Simulation summary

crystal  symmetry  functional  result
FrUTaO<sub>6</sub>  P2<sub>1</sub>  DFT (r2SCAN)  theoretical density 7.73 g/cm³; E<sub>compound</sub> − E<sub>competing</sub> phases -34 meV/atom
Ca<sub>2</sub>CuAlSi<sub>2</sub>  P-6m2  DFT (r2SCAN)  theoretical density 2.90 g/cm³; E<sub>compound</sub> − E<sub>competing</sub> phases 76 meV/atom; electronic DOS g(E<sub>F</sub>) 0.47 per eV per atom
Li<sub>2</sub>PdTl  F-43m  DFT (r2SCAN)  theoretical density 8.11 g/cm³; E<sub>compound</sub> − E<sub>competing</sub> phases -27 meV/atom; cohesive energy of the solid 2.72 eV/atom; electronic DOS g(E<sub>F</sub>) 0.35 per eV per atom
NdRe<sub>6</sub>Si<sub>2</sub>  I4/mmm  DFT-PBEsol  theoretical density 15.11 g/cm³; electronic DOS g(E<sub>F</sub>) 0.52 per eV per atom
CaBeAs<sub>2</sub>  P4/nmm  r²SCAN+rVV10  theoretical density 4.39 g/cm³; E<sub>compound</sub> − E<sub>competing</sub> phases 18 meV/atom; cohesive energy of the solid 3.85 eV/atom; electronic DOS g(E<sub>F</sub>) 0.13 per eV per atom
Pt<sub>3</sub>Cd<sub>2</sub>Zn  P4/mmm  DFT (r2SCAN)  theoretical density 15.11 g/cm³; E<sub>compound</sub> − E<sub>competing</sub> phases 0 meV/atom; cohesive energy of the solid 3.91 eV/atom; electronic DOS g(E<sub>F</sub>) 0.228 per eV per atom
PbGe<sub>3</sub>Te<sub>4</sub>  R3m  vdW-DF3-opt2  theoretical density 6.68 g/cm³; E<sub>compound</sub> − E<sub>competing</sub> phases 23 meV/atom
Li<sub>2</sub>LaSn  Fm-3m  DFT-PBE  theoretical density 5.18 g/cm³; E<sub>compound</sub> − E<sub>competing</sub> phases 17 meV/atom; cohesive energy of the solid 3.15 eV/atom; electronic DOS g(E<sub>F</sub>) 0.37 per eV per atom
Bi2InPSe3  No. 156  r²SCAN+rVV10  theoretical density 6.77 g/cm³; E<sub>compound</sub> − E<sub>competing</sub> phases 74 meV/atom; cohesive energy of the solid 3.11 eV/atom
WGeSi  I4mm  DFT (r2SCAN)  theoretical density 11.07 g/cm³; E<sub>compound</sub> − E<sub>competing</sub> phases 92 meV/atom; cohesive energy of the solid 5.57 eV/atom; electronic DOS g(E<sub>F</sub>) 0.08 per eV per atom
YbNiBC  P4/nmm  DFT (r2SCAN)  theoretical density 9.05 g/cm³; E<sub>compound</sub> − E<sub>competing</sub> phases 24 meV/atom; cohesive energy of the solid 5.57 eV/atom; electronic DOS g(E<sub>F</sub>) 0.85 per eV per atom
YMg<sub>2</sub>S<sub>3</sub>  C2/m  DFT (r2SCAN)  theoretical density 3.41 g/cm³; E<sub>compound</sub> − E<sub>competing</sub> phases 130 meV/atom; cohesive energy of the solid 4.48 eV/atom; electronic DOS g(E<sub>F</sub>) 0.38 per eV per atom
HgXe<sub>3</sub>  P6<sub>3</sub>/mmc  r²SCAN+D4  theoretical density 3.29 g/cm³; E<sub>compound</sub> − E<sub>competing</sub> phases 136 meV/atom
KAlF<sub>4</sub> (potassium aluminum tetrafluoride)  P2<sub>1</sub>/c  DFT (r2SCAN)  theoretical density 3.04 g/cm³; cohesive energy of the solid 4.98 eV/atom
YZnSb  P63/mmc  DFT (r2SCAN)  theoretical density 6.66 g/cm³; E<sub>compound</sub> − E<sub>competing</sub> phases 333 meV/atom; cohesive energy of the solid 3.32 eV/atom; electronic DOS g(E<sub>F</sub>) 0.26 per eV per atom
KCu3Se2  P-3m1  r²SCAN+rVV10  theoretical density 4.39 g/cm³; E<sub>compound</sub> − E<sub>competing</sub> phases 75 meV/atom; cohesive energy of the solid 3.58 eV/atom
Y<sub>3</sub>Tl<sub>5</sub>  Cmcm  r²SCAN+rVV10  theoretical density 10.21 g/cm³; E<sub>compound</sub> − E<sub>competing</sub> phases -18 meV/atom; cohesive energy of the solid 3.55 eV/atom; electronic DOS g(E<sub>F</sub>) 0.48 per eV per atom
NaScO2  Fddd  DFT (r2SCAN)  theoretical density 3.65 g/cm³; E<sub>compound</sub> − E<sub>competing</sub> phases 27 meV/atom; cohesive energy of the solid 5.78 eV/atom
Nb<sub>4</sub>Mn<sub>4</sub>GaSb<sub>3</sub>  P-43m  DFT-PBE  theoretical density 7.74 g/cm³; E<sub>compound</sub> − E<sub>competing</sub> phases 204 meV/atom; cohesive energy of the solid 4.54 eV/atom; electronic DOS g(E<sub>F</sub>) 0.53 per eV per atom
Fr2PoO3  P-1  DFT (r2SCAN)  theoretical density 7.35 g/cm³; E<sub>compound</sub> − E<sub>competing</sub> phases 40 meV/atom
ThCoP  I4<sub>1</sub>md  DFT-PBE  theoretical density 9.83 g/cm³; E<sub>compound</sub> − E<sub>competing</sub> phases -91 meV/atom; cohesive energy of the solid 6.08 eV/atom; electronic DOS g(E<sub>F</sub>) 0.72 per eV per atom
Ti<sub>2</sub>TcRu  P4/mmm  DFT (r2SCAN)  theoretical density 8.38 g/cm³; E<sub>compound</sub> − E<sub>competing</sub> phases 10 meV/atom; cohesive energy of the solid 6.17 eV/atom; electronic DOS g(E<sub>F</sub>) 0.59 per eV per atom
Sr<sub>2</sub>SF<sub>2</sub>  P-3m1  optB86b-vdW  theoretical density 3.97 g/cm³
antiperovskite Mn3SnN  Pm-3m  DFT (r2SCAN)  theoretical density 7.24 g/cm³; E<sub>compound</sub> − E<sub>competing</sub> phases -8 meV/atom; cohesive energy of the solid 3.88 eV/atom; electronic DOS g(E<sub>F</sub>) 0.32 per eV per atom
LaBN<sub>2</sub>  P2<sub>1</sub>  DFT (r2SCAN)  theoretical density 5.61 g/cm³; E<sub>compound</sub> − E<sub>competing</sub> phases 44 meV/atom; cohesive energy of the solid 6.45 eV/atom
Na<sub>4</sub>MgW<sub>3</sub>O<sub>12</sub>  Cc  r²SCAN+rVV10  theoretical density 5.17 g/cm³; E<sub>compound</sub> − E<sub>competing</sub> phases 38 meV/atom; cohesive energy of the solid 5.71 eV/atom
Al<sub>2</sub>C  Fm-3m  DFT (r2SCAN)  theoretical density 2.85 g/cm³; cohesive energy of the solid 3.98 eV/atom; electronic DOS g(E<sub>F</sub>) 0.384 per eV per atom
Li2GeSi  P4/mmm  DFT-PBE  theoretical density 3.20 g/cm³; E<sub>compound</sub> − E<sub>competing</sub> phases 55 meV/atom; cohesive energy of the solid 3.08 eV/atom; electronic DOS g(E<sub>F</sub>) 0.28 per eV per atom
HfTa<sub>2</sub>B<sub>2</sub>C  Cmmm  DFT (r2SCAN)  theoretical density 13.44 g/cm³; E<sub>compound</sub> − E<sub>competing</sub> phases 81 meV/atom; electronic DOS g(E<sub>F</sub>) 0.20 per eV per atom
Na<sub>2</sub>Tl<sub>2</sub>SiTe<sub>4</sub>  C2/c  r²SCAN+rVV10  theoretical density 5.65 g/cm³; cohesive energy of the solid 2.97 eV/atom
SrAu<sub>2</sub>  Imma  DFT (r2SCAN)  theoretical density 10.79 g/cm³; E<sub>compound</sub> − E<sub>competing</sub> phases -57 meV/atom; cohesive energy of the solid 3.67 eV/atom; electronic DOS g(E<sub>F</sub>) 0.28 per eV per atom
Cs2TeSe4  Cmcm  r²SCAN+rVV10  theoretical density 4.82 g/cm³; E<sub>compound</sub> − E<sub>competing</sub> phases -14 meV/atom; cohesive energy of the solid 2.90 eV/atom